Calculated properties

A pair made of a silicon substitutional on zirconium and a fluorine substitutional on oxygen in monoclinic ZrO₂ [P2₁/c, No. 14] (charge 0, spin 1/2, on the O site with 4 Zr at a mean 2.21 Å, about C1 symmetry, nucleus: Zr with 7 O at 2.05 to 2.28 Å, 3.43 Å from the atom with the most spin) was studied in DD-PBE0 on HSE06 geometries (remark: this charge is never the stable one; the isotropic part is numerically unsure by about 3 MHz; the isotropic part lacks core polarization), where its isotropic hyperfine parameter a for zirconium-91 equals -7.83 MHz.

Within ωB97M-V//r2SCAN+rVV10, the reaction CaCl2(NH3)* + NH3(g) → CaCl2(NH3)2* at a top Ca atom (originally bonded to 5 O) on clean CaO(100) slab (1.37 nm² cell) (remark: not checked against measurements; a state may be metastable) is found to have a reaction energy of ligand uptake of -0.40 eV.

Within r2SCAN + harmonic transition-state theory, interstitial oxygen (Oᵢ) diffusion in MoSi₂ [I4/mmm, No. 139] (in the fastest direction, within the (001) plane, under 1 bar of O2, as if the solution stayed dilute and no compound formed) (remark: not checked against measurements) is found to have a log₁₀ of the permeability Φ (atoms m⁻¹ s⁻¹) at 100 °C of -10.0, a log₁₀ of the permeability Φ (atoms m⁻¹ s⁻¹) at 400 °C of 2.6 and a log₁₀ of the permeability Φ (atoms m⁻¹ s⁻¹) at 800 °C of 8.6.

Within harmonic transition-state theory on r2SCAN+rVV10//rev-vdW-DF2, dissociation of adsorbed AlH₂I into AlHI* and H* on Al-terminated ZrAl₃(110) (D0₂₃ structure) (remark: the same calculation in rev-vdW-DF2 missed its lab check on barriers) is found to have a log10 of the forward rate constant in s⁻¹ at 200 °C of 9.3, a log10 of the forward rate constant in s⁻¹ at 300 °C of 10.0, a log10 of the forward rate constant in s⁻¹ at 400 °C of 10.6, a log10 of the backward rate constant in site⁻¹ s⁻¹ at 300 °C and unit coverages of 11.6 and a log10 of the reactive sticking coefficient at 300 °C of 0.0.